PBEsol predicts that a La(Ba) center in Ba₃Mg₄Zn₄ (I-42m, #121) (site fraction 1/9) has a substitutional energy of 0.06 eV.
r2SCAN+SOC gives a Mg(Au)× center in Au₂BiMg (P4/mmm, #123) (vs. pure elements, 32 atoms/cell) (remark: doubtful: it includes the strain energy of another functional's geometry) a formation enthalpy of -0.05 eV.
PET-OMAD-S (machine-learned potential) predicts that Cs2MgI4 (I4/mmm) has an enthalpy of formation of -1.48 eV/atom.
HSE06 predicts that a neutral Sb vacancy (site 5 of 5) in In2Ga4PSb5 (P3m1) (48-atom cell) has a calculated energy gap between occupied and unoccupied states of 0.000 eV.